First-principles data

With LDA, we obtain for TiMoSSe₃ in P3m1 (remark: doubtful: it includes the strain energy of another functional's geometry) a formation energy of -0.9 eV per atom. Calculations on CdNiSeTe in Cm with PET-OMat-S (machine-learned potential) yield a formation energy of -0.3 eV per atom. With r2SCAN+D3(BJ), we obtain for GaBiTe₄ in P2/m (remark: doubtful: it includes the strain energy of another functional's geometry) a formation energy of 0.0 eV per atom. Calculations on SrSnZr₂O₆ in Pmm2 with PBEsol yield a formation energy of -3.0 eV per atom. With r2SCAN, we obtain for Ge₂VSbTe₅ in P3m1 (remark: doubtful: it includes the strain energy of another functional's geometry) a formation energy of -0.1 eV per atom. Calculations on Al2Ga2SbBi3 in Pm with MACE-MPA-0 (machine-learned potential) (remark: doubtful: it relaxed to a cell whose proportions differ from the given one's by over 8%) yield a formation energy of 0.0 eV per atom. Calculations on ScNbC₂ in P4/mmm with r2SCAN yield a formation energy of -0.8 eV per atom. Calculations on Zr₂Hf₃N₅ in R3̄m with PBE yield a formation energy of -1.8 eV per atom.